Calculated properties

r²SCAN+rVV10 gives Al$_2$GeTe(110) surface in I$\bar{4}$2d, #122 a surface energy of 0.79 J/m2.

r²SCAN+U gives Rb$_2$NaFeF$_6$(100) surface in Fm$\bar{3}$m, #225 a surface energy of 0.51 J/m2.